First-principles data

Crystal  Symmetry  Functional  Alloy formation enthalpy from the Pmma parent compounds VPt and TaPt [meV per atom]
TaV3Pt4  Fmm2  RPA@r2SCAN  -1.181